Relaxed structures from a DFT study of In on P's site at the In core of the 90° Shockley partial in InP (F-43m)

They can include metastable forms and reference structures, such as a clean host or a free molecule. Learned potentials proposed many of the starting structures, and made any amorphous part.

The defect in the dipole's cell (In289P287, charge +2), relaxed in r2SCAN:
576
Lattice="20.4103 -20.5032 0.021 22.9027 20.5032 -0.0398 0 0 16.707" pbc="T T T"
In 25.895 -13.215 0.022
P 25.874 -10.666 0.015
In 21.087 -9.823 0.006
In 28.276 -9.829 0.018
P 21.133 -7.262 0.004
P 28.301 -7.276 0.016
In 16.328 -6.39 0.001
In 23.543 -6.401 0.009
In 30.698 -6.432 0.035
P 30.778 -3.868 0.016
P 37.688 -3.933 -0.001
P 16.465 -3.825 0.012
P 23.688 -3.84 0.004
In 18.921 -2.98 0.009
In 26.097 -2.964 0.001
P 3.527 -0.45 0.02
In 21.73 0.44 0.015
P 36.881 2.934 -0.012
P 22.063 2.985 0.009
P 15.013 3.148 0.014
In 10.294 3.779 0.011
In 17.404 3.926 0.017
In 24.486 3.858 -0.001
P 10.28 6.341 0.019
P 24.595 6.412 0.001
P 31.884 6.351 0.033
P 17.443 6.458 0.022
In 12.657 7.231 0.002
In 34.308 7.238 -0.018
In 19.839 7.29 0.008
In 27.016 7.253 0
P 12.644 9.77 0.008
P 19.837 9.836 0.011
P 27.045 9.813 -0.011
In 15.037 10.621 0.047
In 22.233 10.692 -0.008
In 29.463 10.659 -0.004
P 22.173 13.247 -0.018
In 17.386 14.023 0
P 19.301 -0.438 0.06
In 14.802 0.631 0.095
In 31.868 3.772 0.111
P 15 13.168 0.098
In 33.181 -3.087 0.292
In 12.146 0.535 0.701
P 33.933 -0.616 0.899
P 36.006 -0.63 1.738
P 12.726 -3.717 1.884
In 12.658 -6.324 2.009
P 30.047 -0.502 2.01
In 25.381 0.441 2.001
In 40.854 0.448 2.029
In 23.218 17.508 2.036
P 22.854 20.057 2.033
P 17.629 -17.507 2.081
In 20.038 -16.647 2.087
P 19.913 -14.094 2.088
P 27.096 -14.094 2.093
In 15.029 -13.269 2.09
In 22.317 -13.241 2.094
P 15.034 -10.686 2.084
P 22.285 -10.685 2.09
P 29.454 -10.703 2.097
In 31.857 -9.898 2.102
In 10.211 -9.794 2.097
In 17.461 -9.826 2.09
In 24.683 -9.824 2.1
P 31.841 -7.363 2.103
P 17.515 -7.256 2.095
P 24.718 -7.271 2.094
P 10.221 -7.204 2.073
In 19.944 -6.407 2.095
In 27.119 -6.428 2.098
P 27.224 -3.871 2.084
P 5.181 -3.845 2.071
P 20.092 -3.846 2.102
In 36.511 -3.142 2.102
In 7.591 -2.969 2.068
In 22.521 -2.974 2.09
In 29.619 -3.043 2.1
In 15.253 -2.903 2.07
P 22.935 -0.433 2.075
In 4.755 0.421 2.087
P 4.406 2.969 2.07
P 18.486 2.985 2.115
P 25.706 2.986 2.072
In 35.546 3.716 2.074
In 28.163 3.816 2.076
In 6.774 3.863 2.061
In 13.778 3.876 2.116
In 20.895 3.85 2.101
P 35.508 6.314 2.061
P 13.819 6.418 2.107
P 20.998 6.406 2.099
P 28.24 6.383 2.082
In 16.229 7.243 2.114
In 30.675 7.224 2.126
In 9.071 7.261 2.062
In 23.402 7.272 2.091
P 16.232 9.79 2.13
P 23.428 9.831 2.083
P 30.7 9.806 2.085
In 18.626 10.655 2.102
In 25.838 10.682 2.075
P 18.577 13.208 2.098
P 25.793 13.243 2.06
In 20.964 14.082 2.074
In 28.205 14.097 2.051
P 20.833 16.639 2.052
In 34.222 -6.538 2.23
P 7.212 -0.425 2.161
In 18.159 0.439 2.171
P 11.453 2.76 2.153
P 33.035 2.88 2.249
P 15.706 -0.376 2.252
P 34.162 -4 2.413
In 32.351 0.412 2.65
In 11.38 0.032 3.476
In 11.428 -3.006 3.953
P 39.568 -0.436 4.045
In 28.827 0.424 4.043
In 37.086 0.427 3.985
P 13.855 -7.175 4.13
P 8.943 -3.731 4.147
P 26.441 -0.445 4.137
In 1.15 0.435 4.138
P 36.854 2.97 4.143
In 39.292 3.84 4.121
P 29.468 13.277 4.14
In 24.573 14.09 4.148
P 24.435 16.646 4.129
In 19.637 17.528 4.128
P 21.242 -17.519 4.172
In 23.637 -16.659 4.179
P 16.277 -14.103 4.171
P 23.512 -14.108 4.18
In 25.903 -13.252 4.183
In 18.697 -13.246 4.174
P 11.419 -10.686 4.182
P 18.676 -10.685 4.172
P 25.857 -10.705 4.184
In 28.254 -9.879 4.186
In 13.829 -9.771 4.16
In 21.09 -9.833 4.178
P 21.139 -7.274 4.177
P 28.249 -7.339 4.186
In 30.659 -6.594 4.198
In 16.309 -6.362 4.172
In 23.545 -6.408 4.18
In 8.987 -6.338 4.164
P 30.638 -4.072 4.172
P 23.684 -3.852 4.175
P 37.702 -3.9 4.203
P 16.418 -3.792 4.18
In 3.933 -3.001 4.163
In 18.896 -2.971 4.183
In 26.09 -2.992 4.17
P 3.566 -0.455 4.153
P 19.322 -0.435 4.242
In 21.768 0.436 4.181
In 8.505 0.542 4.184
P 29.357 2.942 4.186
P 7.951 3.045 4.165
P 22.08 2.984 4.18
P 14.928 3.056 4.212
In 24.502 3.85 4.163
In 17.343 3.867 4.203
In 10.299 3.951 4.174
P 31.879 6.346 4.239
P 17.41 6.416 4.206
P 24.61 6.411 4.171
P 10.282 6.478 4.155
In 34.31 7.227 4.155
In 12.674 7.31 4.187
In 19.812 7.264 4.185
In 27.03 7.265 4.167
P 12.644 9.84 4.188
P 19.828 9.815 4.186
P 27.065 9.833 4.161
In 15.055 10.626 4.224
In 22.225 10.68 4.172
In 29.485 10.696 4.165
P 22.172 13.237 4.161
In 17.394 14.049 4.191
In 14.4 0.554 4.302
In 31.851 3.766 4.332
P 15.025 13.161 4.272
In 32.924 -3.125 4.493
P 32.249 -0.636 5.129
P 30.171 -0.635 5.953
P 36.121 -0.5 6.13
In 40.823 0.437 6.133
P 15.052 -10.651 6.241
P 17.525 -7.248 6.246
In 12.646 -6.265 6.21
P 5.203 -3.839 6.247
P 12.679 -3.624 6.156
In 29.581 -3.129 6.246
P 7.195 -0.402 6.189
In 4.755 0.434 6.212
In 11.512 0.764 6.178
P 4.421 2.981 6.242
In 28.13 3.849 6.248
P 35.559 6.403 6.246
P 25.802 13.246 6.236
In 20.977 14.103 6.247
In 28.215 14.102 6.232
P 20.837 16.66 6.219
In 23.224 17.525 6.215
P 22.858 20.074 6.171
P 17.609 -17.514 6.251
In 20.026 -16.659 6.256
P 19.906 -14.102 6.263
P 27.101 -14.075 6.277
In 22.313 -13.25 6.268
In 15.072 -13.222 6.258
P 22.28 -10.693 6.269
P 29.457 -10.68 6.28
In 31.858 -9.868 6.307
In 10.217 -9.782 6.27
In 17.479 -9.811 6.256
In 24.678 -9.832 6.269
P 24.708 -7.281 6.271
P 31.844 -7.332 6.311
P 10.223 -7.186 6.257
In 27.11 -6.456 6.277
In 19.953 -6.407 6.262
P 20.101 -3.85 6.257
P 27.189 -3.903 6.27
In 22.527 -2.98 6.264
In 36.505 -3.046 6.275
In 7.611 -2.942 6.252
In 15.222 -2.886 6.268
P 22.936 -0.44 6.262
In 18.075 0.446 6.299
In 25.35 0.455 6.251
P 18.489 2.984 6.286
P 25.689 2.998 6.261
P 11.457 3.26 6.334
In 20.9 3.847 6.267
In 35.641 3.842 6.273
In 6.787 3.885 6.265
In 13.881 4.005 6.313
P 21.002 6.406 6.27
P 28.232 6.409 6.263
P 13.859 6.524 6.287
In 9.076 7.282 6.259
In 16.268 7.3 6.302
In 23.407 7.27 6.258
In 30.664 7.257 6.303
P 16.255 9.837 6.315
P 23.434 9.83 6.258
P 30.699 9.833 6.261
In 18.651 10.672 6.276
In 25.845 10.682 6.25
P 18.598 13.218 6.271
In 34.236 -6.523 6.376
P 15.581 -0.342 6.389
P 33.221 2.94 6.429
P 34.188 -3.981 6.49
In 33.843 0.464 6.82
In 11.284 -2.942 8.241
P 10.585 -0.45 8.185
In 29.126 0.431 8.195
In 37.361 0.406 8.161
P 21.237 -17.52 8.34
In 23.631 -16.657 8.346
P 16.283 -14.089 8.349
P 18.676 -10.674 8.349
In 13.836 -9.786 8.325
P 13.877 -7.201 8.279
In 16.325 -6.383 8.331
P 8.861 -3.815 8.344
P 16.459 -3.823 8.313
In 3.964 -2.977 8.344
In 18.917 -2.979 8.341
P 3.607 -0.427 8.324
P 19.337 -0.443 8.329
P 26.638 -0.439 8.263
P 39.749 -0.449 8.264
In 1.155 0.431 8.305
In 21.753 0.443 8.328
P 36.883 2.938 8.339
P 29.392 2.972 8.314
In 24.495 3.865 8.348
In 39.296 3.855 8.313
In 34.308 7.246 8.338
P 27.054 9.826 8.344
In 22.245 10.702 8.348
P 29.44 13.245 8.326
P 22.187 13.259 8.337
In 24.59 14.109 8.326
P 24.459 16.668 8.303
In 19.639 17.5 8.315
P 23.521 -14.1 8.353
In 18.703 -13.236 8.353
In 25.901 -13.202 8.352
P 11.417 -10.67 8.363
P 25.878 -10.656 8.358
In 21.092 -9.825 8.357
In 28.28 -9.819 8.368
P 21.137 -7.264 8.355
P 28.304 -7.268 8.369
In 8.948 -6.38 8.351
In 23.548 -6.403 8.361
In 30.702 -6.428 8.388
P 30.779 -3.863 8.37
P 37.693 -3.919 8.353
P 23.692 -3.842 8.354
In 26.102 -2.968 8.352
In 8.198 0.469 8.355
P 7.949 3.023 8.353
P 22.076 2.989 8.356
P 15.027 3.137 8.386
In 17.405 3.927 8.382
In 10.278 3.998 8.447
P 24.602 6.42 8.353
P 31.885 6.356 8.388
P 10.255 6.518 8.374
P 17.458 6.465 8.383
In 12.664 7.304 8.382
In 19.851 7.298 8.365
In 27.023 7.263 8.353
P 12.652 9.833 8.369
P 19.849 9.846 8.367
In 15.051 10.654 8.406
In 29.472 10.678 8.352
In 17.395 14.039 8.355
In 31.869 3.776 8.465
P 15.008 13.196 8.454
In 33.182 -3.084 8.646
In 14.557 0.626 8.563
P 33.931 -0.612 9.254
In 12.1 0.62 9.913
P 36.006 -0.623 10.09
P 12.762 -3.736 10.25
In 25.389 0.443 10.345
P 22.869 20.066 10.349
P 17.634 -17.503 10.429
In 20.044 -16.645 10.432
P 19.919 -14.09 10.438
P 27.08 -14.042 10.44
In 15.03 -13.263 10.435
In 22.325 -13.24 10.442
P 15.033 -10.678 10.42
P 22.289 -10.684 10.444
In 17.462 -9.822 10.435
P 17.51 -7.252 10.431
P 10.229 -7.184 10.435
In 19.941 -6.405 10.44
In 12.67 -6.318 10.359
P 27.223 -3.872 10.442
P 5.222 -3.821 10.44
P 20.089 -3.843 10.439
In 22.519 -2.971 10.435
In 15.284 -2.923 10.398
P 30.041 -0.501 10.367
P 22.945 -0.431 10.404
In 4.762 0.435 10.44
In 40.865 0.452 10.366
P 4.388 2.98 10.421
P 25.712 2.989 10.423
In 35.547 3.717 10.427
In 28.167 3.821 10.429
In 6.734 3.923 10.406
In 13.807 3.973 10.445
P 35.511 6.315 10.412
P 28.244 6.389 10.435
In 23.415 7.284 10.445
P 23.44 9.842 10.439
P 30.704 9.816 10.44
In 25.85 10.696 10.432
P 25.811 13.259 10.417
In 20.973 14.093 10.427
In 28.224 14.12 10.418
P 20.839 16.649 10.404
In 23.224 17.517 10.388
P 29.447 -10.651 10.47
In 31.858 -9.875 10.472
In 10.212 -9.774 10.456
In 24.689 -9.824 10.453
P 24.719 -7.27 10.45
P 31.843 -7.344 10.464
In 27.121 -6.431 10.458
In 36.512 -3.134 10.456
In 29.618 -3.043 10.456
In 7.64 -2.926 10.465
P 7.214 -0.385 10.523
P 15.915 -0.433 10.462
In 18.293 0.438 10.459
P 18.524 2.991 10.462
P 11.448 3.05 10.465
In 20.918 3.862 10.452
P 21.014 6.417 10.453
P 13.853 6.498 10.471
In 30.677 7.233 10.48
In 9.051 7.323 10.454
In 16.26 7.285 10.469
P 16.251 9.825 10.485
In 18.643 10.675 10.456
P 18.587 13.225 10.451
In 34.224 -6.526 10.588
P 33.035 2.88 10.602
P 34.163 -3.99 10.77
In 32.347 0.413 11.005
P 12.402 -0.474 12.215
In 37.091 0.429 12.336
In 11.634 -2.924 12.406
P 39.577 -0.432 12.387
In 28.818 0.424 12.399
P 21.225 -17.517 12.525
In 23.618 -16.654 12.534
P 16.279 -14.098 12.519
P 23.507 -14.104 12.537
In 18.699 -13.241 12.524
In 25.896 -13.243 12.549
P 11.421 -10.689 12.532
P 18.673 -10.679 12.523
P 25.854 -10.697 12.547
In 13.834 -9.784 12.507
In 21.089 -9.828 12.53
P 21.131 -7.267 12.529
P 13.864 -7.199 12.476
In 16.312 -6.376 12.52
In 23.54 -6.405 12.535
In 9.024 -6.255 12.525
P 30.636 -4.069 12.531
P 16.436 -3.809 12.523
P 23.675 -3.847 12.528
P 9.062 -3.641 12.519
In 3.928 -2.997 12.515
In 18.907 -2.971 12.53
In 26.084 -2.989 12.524
P 3.522 -0.455 12.477
P 26.428 -0.441 12.495
In 1.121 0.435 12.477
In 21.819 0.439 12.528
P 29.355 2.942 12.541
P 14.943 2.986 12.508
P 22.097 2.99 12.533
P 36.856 2.972 12.495
P 7.873 3.134 12.507
In 17.335 3.847 12.539
In 39.295 3.843 12.471
In 24.515 3.857 12.517
P 24.62 6.419 12.525
P 10.265 6.488 12.524
In 34.31 7.225 12.507
In 19.814 7.259 12.539
In 27.039 7.277 12.52
P 19.829 9.811 12.539
P 27.079 9.846 12.515
In 22.225 10.679 12.527
In 29.5 10.722 12.519
P 22.171 13.235 12.515
P 29.506 13.307 12.497
In 17.394 14.051 12.545
In 24.571 14.09 12.502
P 24.431 16.646 12.481
In 19.636 17.531 12.479
In 28.251 -9.876 12.572
P 28.247 -7.336 12.555
In 30.657 -6.59 12.561
P 37.702 -3.898 12.556
P 19.394 -0.442 12.569
In 14.771 0.425 12.553
In 8.295 0.613 12.633
In 10.268 3.957 12.554
P 31.879 6.345 12.591
P 17.417 6.4 12.553
In 12.66 7.307 12.555
P 12.643 9.839 12.551
In 15.053 10.627 12.58
P 15.025 13.163 12.628
In 31.85 3.766 12.685
In 32.921 -3.123 12.85
P 32.246 -0.635 13.485
In 10.8 0.576 13.822
P 30.168 -0.633 14.309
P 36.126 -0.502 14.482
In 40.814 0.435 14.486
P 22.846 20.071 14.522
P 17.601 -17.515 14.606
In 20.018 -16.658 14.614
P 19.901 -14.1 14.618
In 15.074 -13.225 14.611
In 22.308 -13.249 14.626
P 15.053 -10.656 14.597
P 22.273 -10.691 14.625
In 10.214 -9.788 14.617
In 17.477 -9.809 14.613
In 24.673 -9.834 14.633
P 24.702 -7.28 14.628
P 10.228 -7.199 14.606
P 17.52 -7.244 14.609
In 27.103 -6.451 14.638
In 19.949 -6.401 14.619
In 12.671 -6.338 14.587
P 5.192 -3.855 14.591
P 27.183 -3.898 14.626
P 12.754 -3.753 14.576
P 20.094 -3.842 14.62
In 29.577 -3.127 14.602
In 15.26 -2.951 14.639
In 22.523 -2.974 14.622
In 36.503 -3.049 14.629
In 7.6 -2.935 14.574
P 6.963 -0.444 14.567
P 22.923 -0.433 14.645
In 4.596 0.423 14.597
In 18.211 0.436 14.647
In 25.341 0.455 14.617
P 4.375 2.979 14.607
P 11.443 2.967 14.595
P 18.497 2.985 14.631
P 25.686 2.998 14.619
In 20.905 3.848 14.617
In 28.128 3.848 14.603
In 35.642 3.84 14.625
In 6.737 3.895 14.621
In 13.816 3.863 14.595
P 13.836 6.411 14.618
P 21.003 6.405 14.625
P 28.231 6.407 14.617
P 35.56 6.4 14.597
In 9.08 7.235 14.644
In 16.233 7.252 14.638
In 23.408 7.267 14.611
P 23.431 9.826 14.612
P 30.698 9.828 14.613
In 18.632 10.65 14.626
In 25.842 10.676 14.602
P 18.587 13.2 14.623
P 25.795 13.236 14.587
In 20.966 14.093 14.598
In 28.206 14.092 14.575
P 20.825 16.651 14.571
In 23.21 17.52 14.563
P 27.085 -14.068 14.652
P 29.458 -10.716 14.657
In 31.852 -9.882 14.668
P 31.842 -7.344 14.67
In 34.233 -6.53 14.732
P 15.773 -0.424 14.714
In 30.663 7.253 14.655
P 16.238 9.797 14.664
P 34.187 -3.987 14.844
P 33.222 2.938 14.782
In 33.845 0.462 15.172
P 10.404 -0.593 16.087
In 11.246 -3 16.538
In 37.362 0.402 16.518
P 39.75 -0.454 16.623
P 26.634 -0.437 16.625
In 29.123 0.431 16.551
P 21.222 -17.522 16.703
In 23.616 -16.658 16.716
P 16.28 -14.09 16.707
P 23.511 -14.102 16.716
In 18.699 -13.236 16.709
P 11.417 -10.681 16.712
P 18.672 -10.674 16.706
In 13.841 -9.811 16.694
P 13.89 -7.234 16.664
In 8.931 -6.415 16.693
P 8.824 -3.859 16.676
In 3.938 -2.993 16.679
In 1.099 0.425 16.685
In 8.107 0.393 16.655
P 7.917 2.955 16.684
P 29.391 2.971 16.669
In 39.293 3.853 16.671
P 29.423 13.222 16.672
In 24.576 14.096 16.674
P 24.437 16.653 16.651
In 19.634 17.492 16.669
